Relaxed structures from a DFT study of Fe on Si's site at the Si core of the 90° Shockley partial in SiC (F-43m)

They can include metastable forms and reference structures, such as a clean host or a free molecule. Learned potentials proposed many of the starting structures, and made any amorphous part.

The defect in the dipole's cell (C288FeSi287, charge -1, net moment 3 μB), relaxed in r2SCAN:
576
Lattice="15.0888 -15.1411 0.0158 16.9147 15.1411 -0.0209 0 0 12.3218" pbc="T T T"
C 15.708 -12.924 0.021
Si 17.456 -12.276 0.027
C 12.056 -10.421 0.015
C 17.392 -10.389 0.016
Si 13.838 -9.782 0.015
Si 19.144 -9.728 0.01
C 8.447 -7.885 0.02
C 13.827 -7.888 0.008
Si 15.61 -7.254 0.007
C 20.929 -5.372 0.003
Si 22.703 -4.784 0.02
Si 6.66 -4.637 0.016
C 22.757 -2.897 0.021
C 27.852 -2.92 0.009
C 6.656 -2.694 0.013
Si 2.902 -2.181 0.026
Si 0.822 0.325 0.018
C 27.268 2.155 0.009
C 5.801 2.372 0.008
Si 29.045 2.825 0
C 12.829 4.721 -0.003
C 18.147 4.738 -0.002
C 23.547 4.684 0.031
Si 25.351 5.331 0.008
Si 14.601 5.354 -0.003
Si 19.948 5.364 0.004
C 9.34 7.241 -0.005
C 14.627 7.24 0.003
C 19.977 7.268 0.004
Si 11.102 7.845 0.017
Si 16.396 7.882 -0.001
Si 21.773 7.912 0.011
C 11.086 9.712 0.045
C 16.371 9.773 -0.002
C 21.771 9.83 0.003
Si 12.832 10.35 0.005
Si 18.14 10.414 -0.002
C 18.05 12.305 -0.006
Si 14.478 12.905 -0.013
C 2.629 -0.296 0.056
Si 6.084 0.538 0.136
Si 23.54 2.758 0.066
Si 24.527 -2.324 0.17
C 25.059 -0.5 0.608
C 26.594 -0.496 1.319
Fe 8.215 0.376 1.302
C 16.493 -7.882 1.548
C 21.773 -7.867 1.54
Si 12.934 -7.26 1.548
Si 23.546 -7.293 1.547
Si 18.262 -7.243 1.547
C 12.974 -5.361 1.543
C 18.294 -5.362 1.54
Si 9.393 -4.689 1.526
Si 14.776 -4.732 1.54
Si 20.069 -4.747 1.543
C 20.152 -2.863 1.535
C 9.466 -2.801 1.488
C 14.882 -2.842 1.536
Si 11.324 -2.18 1.518
Si 16.694 -2.205 1.531
C 22.171 -0.378 1.486
C 11.595 -0.303 1.498
C 16.924 -0.319 1.514
Si 13.399 0.319 1.514
Si 18.749 0.313 1.492
Si 30.18 0.309 1.519
C 13.6 2.205 1.524
C 18.949 2.202 1.522
C 8.354 2.386 1.522
Si 15.388 2.84 1.527
Si 20.786 2.808 1.531
Si 10.111 2.879 1.526
C 15.477 4.729 1.535
C 20.842 4.714 1.542
C 26.244 4.663 1.542
C 10.202 4.762 1.53
Si 6.693 5.415 1.516
Si 11.962 5.356 1.538
Si 17.261 5.366 1.536
C 17.29 7.26 1.54
Si 13.742 7.862 1.544
Si 19.075 7.898 1.542
C 13.718 9.743 1.548
C 19.057 9.796 1.539
Si 15.468 10.392 1.538
Si 20.844 10.452 1.541
C 15.38 12.279 1.528
Si 17.122 12.931 1.531
C 16.894 14.822 1.531
C 13.053 -12.939 1.554
Si 14.815 -12.296 1.561
C 14.739 -10.408 1.555
C 20.016 -10.329 1.552
Si 11.134 -9.811 1.556
Si 16.506 -9.768 1.556
C 11.136 -7.899 1.551
Si 7.55 -7.226 1.562
C 23.545 -5.442 1.556
C 7.566 -5.294 1.555
Si 25.296 -4.841 1.623
C 3.864 -2.791 1.561
Si 21.927 -2.269 1.55
Si 26.971 -2.332 1.556
Si 5.669 -2.094 1.575
Si 3.477 0.364 1.594
C 3.243 2.245 1.557
Si 26.269 2.725 1.555
Si 4.954 2.953 1.553
Si 22.651 5.334 1.568
C 11.984 7.229 1.552
C 22.671 7.258 1.552
C 25.268 -2.996 1.715
C 5.318 -0.219 1.664
C 24.381 2.108 1.657
Si 23.92 0.233 1.869
Si 8.611 -2.108 3.032
C 9.069 -0.326 3.017
C 19.542 -0.331 3.048
C 29.284 -0.339 3.019
Si 21.336 0.271 3.014
Si 27.406 0.262 2.968
Si 7.546 2.984 3.036
C 15.709 -12.926 3.103
Si 17.456 -12.279 3.114
C 12.052 -10.43 3.094
C 17.39 -10.394 3.1
Si 13.836 -9.786 3.093
Si 19.143 -9.741 3.1
C 8.445 -7.888 3.099
C 13.827 -7.893 3.087
C 19.128 -7.872 3.091
Si 15.61 -7.257 3.086
Si 20.894 -7.264 3.083
Si 10.245 -7.244 3.091
C 15.651 -5.368 3.079
C 20.905 -5.407 3.083
C 10.272 -5.331 3.083
Si 22.672 -4.843 3.089
Si 12.088 -4.712 3.082
Si 17.434 -4.732 3.079
Si 6.66 -4.631 3.1
C 22.68 -3.016 3.086
C 27.855 -2.906 3.103
C 12.173 -2.814 3.082
C 17.538 -2.845 3.071
C 6.656 -2.673 3.106
Si 2.887 -2.189 3.097
Si 14.016 -2.199 3.074
Si 19.326 -2.22 3.071
C 2.622 -0.3 3.114
C 14.24 -0.314 3.066
Si 0.825 0.324 3.088
Si 10.775 0.339 3.051
Si 16.067 0.321 3.059
C 10.982 2.225 3.054
C 16.261 2.209 3.063
C 21.651 2.159 3.093
C 27.243 2.16 3.069
C 5.789 2.382 3.103
Si 12.75 2.841 3.064
Si 18.067 2.84 3.064
Si 29.034 2.814 3.067
C 12.832 4.726 3.077
C 18.149 4.735 3.073
C 23.543 4.682 3.13
C 7.557 4.839 3.07
Si 25.351 5.327 3.089
Si 9.33 5.391 3.067
Si 14.603 5.355 3.076
Si 19.949 5.36 3.081
C 14.627 7.24 3.082
C 9.338 7.251 3.078
C 19.976 7.266 3.081
Si 11.106 7.84 3.097
Si 16.395 7.881 3.08
Si 21.773 7.91 3.088
C 11.095 9.696 3.127
C 16.367 9.77 3.078
C 21.77 9.831 3.082
Si 12.831 10.354 3.093
Si 18.134 10.41 3.077
C 18.041 12.299 3.07
Si 14.473 12.914 3.06
Si 23.528 2.758 3.186
Si 24.361 -2.348 3.266
Si 6.01 0.539 3.256
C 23.846 -0.512 3.731
Si 8.104 0.511 4.296
C 22.304 -0.499 4.4
C 13.038 -12.944 4.631
Si 14.808 -12.303 4.64
C 14.734 -10.413 4.636
Si 11.152 -9.79 4.634
Si 16.502 -9.772 4.638
C 11.147 -7.888 4.627
C 16.489 -7.885 4.629
C 21.771 -7.861 4.63
Si 12.94 -7.255 4.625
Si 23.546 -7.283 4.635
Si 7.546 -7.233 4.64
Si 18.258 -7.247 4.628
C 12.981 -5.361 4.615
C 18.29 -5.368 4.622
C 23.547 -5.426 4.642
C 7.554 -5.308 4.638
Si 20.063 -4.76 4.621
Si 9.374 -4.678 4.63
Si 14.78 -4.731 4.616
C 20.138 -2.886 4.615
C 3.816 -2.829 4.635
C 9.409 -2.766 4.629
C 14.889 -2.842 4.607
Si 21.909 -2.326 4.608
Si 26.966 -2.275 4.634
Si 11.292 -2.155 4.632
Si 16.696 -2.203 4.608
Si 5.588 -2.142 4.641
C 26.738 -0.383 4.552
C 11.572 -0.271 4.649
C 16.92 -0.316 4.597
Si 13.41 0.332 4.621
Si 18.728 0.318 4.589
Si 30.159 0.305 4.581
C 3.242 2.235 4.646
C 13.62 2.216 4.604
C 18.936 2.207 4.608
C 8.415 2.333 4.567
Si 15.403 2.843 4.605
Si 20.765 2.821 4.617
Si 26.338 2.804 4.641
Si 4.964 2.924 4.649
Si 10.173 2.899 4.59
C 15.484 4.732 4.615
C 20.833 4.721 4.625
C 26.279 4.707 4.625
C 10.206 4.768 4.605
Si 22.643 5.342 4.65
Si 6.688 5.421 4.61
Si 11.973 5.364 4.619
Si 17.266 5.364 4.615
C 11.986 7.233 4.635
C 17.288 7.255 4.619
C 22.664 7.258 4.633
Si 13.746 7.863 4.624
Si 19.07 7.888 4.621
C 13.721 9.74 4.627
C 19.043 9.781 4.618
Si 15.469 10.395 4.617
Si 20.823 10.425 4.62
C 15.379 12.285 4.606
Si 17.122 12.932 4.61
C 16.894 14.824 4.601
C 20.018 -10.347 4.651
Si 25.305 -4.828 4.681
C 25.283 -2.975 4.739
C 5.166 -0.28 4.717
Si 3.424 0.341 4.672
C 24.555 2.141 4.743
Si 24.99 0.258 4.956
C 7.808 -0.29 5.994
Si 21.508 0.263 6.043
C 12.205 -2.833 6.138
C 17.542 -2.839 6.15
Si 14.037 -2.2 6.145
Si 19.337 -2.215 6.146
Si 8.33 -2.144 6.097
C 14.295 -0.316 6.135
C 19.627 -0.332 6.092
C 29.367 -0.342 6.137
Si 16.085 0.323 6.134
Si 27.571 0.26 6.087
C 16.268 2.212 6.147
C 21.683 2.161 6.135
C 11.063 2.347 6.142
Si 18.068 2.844 6.148
Si 7.58 2.941 6.116
Si 12.813 2.894 6.147
C 7.569 4.8 6.138
Si 9.337 5.386 6.145
Si 14.48 12.905 6.149
C 15.707 -12.928 6.185
Si 17.456 -12.283 6.193
C 12.056 -10.425 6.175
C 17.39 -10.394 6.181
Si 13.837 -9.784 6.175
Si 19.143 -9.736 6.179
C 8.446 -7.886 6.181
C 13.828 -7.891 6.166
C 19.134 -7.86 6.171
Si 10.249 -7.252 6.166
Si 15.61 -7.254 6.167
Si 20.903 -7.243 6.167
C 15.651 -5.364 6.158
C 20.928 -5.37 6.167
C 10.284 -5.347 6.151
Si 22.703 -4.784 6.181
Si 6.609 -4.695 6.178
Si 12.098 -4.723 6.152
Si 17.435 -4.727 6.159
C 22.757 -2.897 6.182
C 27.853 -2.919 6.17
C 6.532 -2.807 6.179
Si 2.888 -2.192 6.187
C 2.627 -0.305 6.223
Si 0.821 0.322 6.184
Si 6.052 0.362 6.218
C 27.267 2.154 6.171
C 5.865 2.26 6.169
Si 23.539 2.757 6.226
Si 29.045 2.823 6.161
C 18.147 4.735 6.158
C 23.546 4.683 6.191
C 12.862 4.763 6.159
Si 25.351 5.329 6.169
Si 14.622 5.375 6.158
Si 19.945 5.357 6.165
C 9.338 7.244 6.156
C 14.636 7.254 6.164
C 19.967 7.255 6.165
Si 11.103 7.849 6.177
Si 16.401 7.888 6.16
Si 21.758 7.89 6.171
C 11.086 9.714 6.207
C 16.369 9.775 6.159
C 21.737 9.79 6.163
Si 12.832 10.352 6.166
Si 18.135 10.411 6.159
C 18.041 12.3 6.155
Si 24.527 -2.325 6.331
Si 10.912 0.496 6.255
C 25.059 -0.5 6.77
Si 8.819 0.508 7.313
C 26.594 -0.496 7.481
C 9.429 -2.748 7.601
C 22.169 -0.377 7.647
C 8.443 2.321 7.634
C 13.053 -12.94 7.716
Si 14.814 -12.298 7.723
C 14.737 -10.409 7.717
C 20.026 -10.365 7.706
Si 11.134 -9.815 7.715
Si 16.503 -9.769 7.717
C 11.138 -7.906 7.705
C 16.49 -7.882 7.708
C 21.772 -7.874 7.701
Si 12.936 -7.264 7.705
Si 23.545 -7.293 7.71
Si 7.55 -7.231 7.724
Si 18.259 -7.24 7.706
C 12.98 -5.367 7.694
C 18.293 -5.359 7.701
C 23.544 -5.443 7.718
C 7.56 -5.3 7.713
Si 9.383 -4.673 7.666
Si 14.779 -4.732 7.696
Si 20.067 -4.744 7.704
C 20.15 -2.86 7.696
C 3.839 -2.809 7.73
C 14.892 -2.841 7.688
Si 21.926 -2.268 7.711
Si 26.971 -2.332 7.718
Si 11.352 -2.161 7.662
Si 16.7 -2.201 7.687
Si 5.63 -2.14 7.748
C 11.768 -0.307 7.699
C 16.938 -0.314 7.671
Si 13.505 0.323 7.691
Si 18.756 0.315 7.65
Si 30.183 0.309 7.684
C 3.261 2.232 7.715
C 13.64 2.217 7.689
C 18.952 2.204 7.684
Si 26.268 2.725 7.716
Si 15.415 2.848 7.692
Si 20.787 2.808 7.692
Si 4.986 2.9 7.703
Si 10.193 2.943 7.677
C 15.49 4.737 7.698
C 20.842 4.713 7.704
C 26.243 4.661 7.703
C 10.214 4.795 7.695
Si 22.652 5.331 7.73
Si 6.692 5.408 7.677
Si 11.983 5.377 7.699
Si 17.269 5.369 7.699
C 11.989 7.242 7.714
C 17.292 7.261 7.701
C 22.669 7.254 7.714
Si 13.748 7.871 7.706
Si 19.073 7.895 7.703
C 13.72 9.749 7.71
C 19.049 9.79 7.702
Si 15.47 10.395 7.7
Si 20.832 10.436 7.704
C 15.382 12.281 7.692
Si 17.124 12.931 7.696
C 16.902 14.821 7.7
Si 25.295 -4.841 7.785
C 5.355 -0.253 7.828
Si 3.501 0.347 7.758
C 24.38 2.108 7.819
C 25.268 -2.997 7.876
Si 23.919 0.233 8.029
C 9.12 -0.277 8.999
Si 27.406 0.262 9.129
Si 19.144 -9.745 9.246
C 13.827 -7.893 9.247
C 19.127 -7.874 9.243
Si 15.609 -7.255 9.246
Si 20.893 -7.264 9.241
Si 10.248 -7.25 9.239
C 15.65 -5.366 9.239
C 20.904 -5.406 9.243
C 10.281 -5.34 9.214
Si 12.098 -4.723 9.229
Si 17.433 -4.729 9.24
C 22.679 -3.016 9.247
C 12.199 -2.831 9.217
C 17.537 -2.842 9.233
Si 14.039 -2.198 9.227
Si 19.325 -2.217 9.233
Si 8.639 -2.11 9.177
C 14.311 -0.315 9.242
C 19.542 -0.329 9.212
C 29.284 -0.339 9.181
Si 10.885 0.331 9.198
Si 16.103 0.322 9.23
Si 21.336 0.272 9.177
C 11.004 2.231 9.209
C 16.273 2.212 9.232
C 27.243 2.16 9.23
Si 12.774 2.847 9.226
Si 18.075 2.843 9.23
Si 29.034 2.814 9.228
Si 7.575 2.95 9.19
C 12.84 4.731 9.237
C 18.153 4.738 9.237
C 7.572 4.808 9.206
Si 9.336 5.396 9.233
Si 14.61 5.359 9.238
Si 19.952 5.363 9.244
C 14.63 7.243 9.244
C 9.337 7.252 9.242
C 19.98 7.269 9.243
Si 16.398 7.884 9.242
Si 21.777 7.913 9.25
C 16.37 9.773 9.241
C 21.776 9.837 9.243
Si 18.138 10.413 9.241
C 18.047 12.302 9.238
Si 14.474 12.914 9.223
C 15.715 -12.926 9.262
Si 17.463 -12.283 9.268
C 12.052 -10.43 9.254
C 17.391 -10.397 9.256
Si 13.835 -9.787 9.254
C 8.447 -7.888 9.26
Si 22.671 -4.843 9.251
Si 6.671 -4.628 9.261
C 27.855 -2.905 9.266
C 6.673 -2.662 9.264
Si 2.897 -2.189 9.271
C 2.657 -0.299 9.289
Si 0.843 0.325 9.255
C 21.652 2.16 9.256
C 5.828 2.343 9.26
Si 23.528 2.759 9.348
C 23.543 4.683 9.292
Si 25.352 5.326 9.251
Si 11.107 7.842 9.261
C 11.095 9.697 9.289
Si 12.832 10.355 9.256
Si 24.36 -2.348 9.428
Si 6.076 0.496 9.442
C 23.845 -0.512 9.892
Si 8.243 0.49 10.444
C 22.303 -0.499 10.562
C 9.48 -2.82 10.726
C 26.736 -0.383 10.713
Si 30.16 0.307 10.74
C 8.405 2.334 10.721
C 13.039 -12.942 10.791
Si 14.81 -12.302 10.799
C 14.734 -10.411 10.796
C 20.018 -10.333 10.789
Si 11.152 -9.789 10.794
Si 16.503 -9.771 10.795
C 11.146 -7.887 10.785
C 16.489 -7.884 10.788
C 21.774 -7.866 10.78
Si 12.94 -7.256 10.785
Si 23.546 -7.283 10.798
Si 7.551 -7.228 10.803
Si 18.258 -7.247 10.784
C 12.98 -5.362 10.775
C 18.288 -5.368 10.781
C 23.547 -5.426 10.803
C 7.571 -5.298 10.795
Si 20.062 -4.76 10.781
Si 25.304 -4.828 10.844
Si 9.4 -4.702 10.761
Si 14.779 -4.732 10.778
C 20.137 -2.886 10.777
C 3.855 -2.804 10.804
C 14.89 -2.843 10.772
Si 21.908 -2.325 10.769
Si 26.965 -2.275 10.795
Si 11.339 -2.189 10.762
Si 16.698 -2.202 10.774
Si 5.646 -2.103 10.825
C 11.629 -0.307 10.77
C 16.93 -0.316 10.775
Si 13.436 0.321 10.772
Si 18.733 0.318 10.76
C 3.249 2.241 10.797
C 13.61 2.207 10.772
C 18.939 2.209 10.775
Si 15.398 2.841 10.772
Si 20.767 2.824 10.781
Si 26.338 2.805 10.802
Si 4.961 2.946 10.791
Si 10.157 2.89 10.751
C 15.482 4.73 10.778
C 20.836 4.725 10.788
C 26.279 4.707 10.786
C 10.206 4.76 10.765
Si 22.645 5.346 10.813
Si 6.694 5.413 10.758
Si 11.969 5.357 10.78
Si 17.265 5.366 10.778
C 11.986 7.228 10.796
C 17.292 7.259 10.781
C 22.669 7.266 10.795
Si 13.745 7.86 10.786
Si 19.076 7.896 10.783
C 13.722 9.738 10.789
C 19.057 9.793 10.781
Si 15.469 10.395 10.779
Si 20.843 10.446 10.783
C 15.38 12.285 10.769
Si 17.124 12.933 10.773
C 16.898 14.825 10.76
C 25.282 -2.975 10.9
C 5.248 -0.242 10.938
Si 3.466 0.353 10.852
C 24.555 2.141 10.904
Si 24.989 0.258 11.116
C 8.916 -0.324 12.004
Si 21.509 0.263 12.207
Si 27.571 0.261 12.246
C 19.135 -7.856 12.326
Si 10.25 -7.252 12.327
Si 20.906 -7.246 12.323
C 10.286 -5.352 12.312
C 15.649 -5.364 12.322
Si 12.098 -4.726 12.316
Si 17.434 -4.73 12.321
C 12.204 -2.837 12.307
C 17.54 -2.841 12.315
Si 14.031 -2.205 12.312
Si 19.337 -2.216 12.309
Si 8.575 -2.138 12.258
C 14.268 -0.321 12.311
C 19.629 -0.334 12.259
C 29.365 -0.342 12.295
Si 16.07 0.32 12.306
Si 10.727 0.353 12.28
C 10.959 2.23 12.299
C 16.258 2.209 12.312
C 21.684 2.161 12.297
Si 12.74 2.837 12.31
Si 18.064 2.845 12.312
Si 7.558 2.941 12.305
C 7.565 4.812 12.286
Si 9.332 5.379 12.309
